formula  symmetry  functional  remark  result
Al3Bi3Cs2H3K  R3  PBEsol  -  orientationally averaged effective hole mass (harmonic average) 0.103 m0; shear modulus (VRH average) 14.57 GPa; polycrystalline Young's modulus (Hill) 36.34 GPa; ω_max(Γ) of the simulation cell 1559 cm-1; mixing energy relative to CsAlBiH and KAlBiH in the P3m1 structure 2.081 meV per atom; polycrystalline Poisson's ratio ν (Hill average) 0.247
ordered Sr3As1.5P0.5  Cm  TASK  -  orientationally averaged effective hole mass (harmonic average) 0.514 m0
Ac4N2SeO2  C2/m  AM05  -  orientationally averaged effective hole mass (harmonic average) 0.714 m0
Sb2Se2BrCl  Cm  PBEsol+D3(BJ)  -  orientationally averaged effective hole mass (harmonic average) 0.718 m0
TaGaOCl4  C2  r2SCAN+rVV10  -  orientationally averaged effective hole mass (harmonic average) 0.792 m0
Cl2HgSb2Se2  C2/m  optB88-vdW  -  orientationally averaged effective hole mass (harmonic average) 0.094 m0; shear modulus (VRH average) 10.97 GPa; polycrystalline Young's modulus (Hill) 29.34 GPa; polycrystalline Poisson's ratio ν (Hill average) 0.337; longitudinal wave speed cL in a polycrystal 2.764 km/s
B2Ga3P5  Imm2  LDA  -  orientationally averaged effective hole mass (harmonic average) 0.235 m0
Cd2Mg4Se5Te  P1  mTASK  -  orientationally averaged effective hole mass (harmonic average) 0.775 m0
Al2In2P3Sb  Pmm2  HISS+SOC  doubtful  orientationally averaged effective hole mass (harmonic average) 0.251 m0
Cl4LiMgNa  P2/m  PBEsol  doubtful  orientationally averaged effective hole mass (harmonic average) 1.503 m0
Hg2SSe4TeZn4  C2  r2SCAN+D4+SOC  -  orientationally averaged effective hole mass (harmonic average) 0.178 m0; mixing energy relative to HgZn2SSe2 and HgZn2TeSe2 in the Imm2 structure 0.907 meV per atom
O11SbScTi4  Cm  optPBE-vdW  -  orientationally averaged effective hole mass (harmonic average) 1.884 m0